First-principles data

## amorphous In-Ga-Zn oxide (In:Ga:Zn = 4:1:1), O atom (neighbours Zn at 2.05 Å (which has 4 O), In at 2.07 Å (6 O), In at 2.12 Å (6 O)), defect-free, quenched sample 4, 1 eV broadening, energy scale calibrated to ZnO's measured peak
r2SCAN with half a core hole results
remark: such values missed their lab check; a learned potential made the glass
onset of the O K-edge absorption (where the cross-section reaches 0.25 Mb): 531.30 eV
centroid of the O K-edge absorption (over 528 to 548 eV): 538.22 eV
peak energy of the O K-edge absorption (1st of 4 peaks): 533.8 eV
peak energy of the O K-edge absorption (2nd of 4 peaks): 537.7 eV
peak energy of the O K-edge absorption (3rd of 4 peaks): 539.4 eV
peak energy of the O K-edge absorption (4th of 4 peaks): 541.5 eV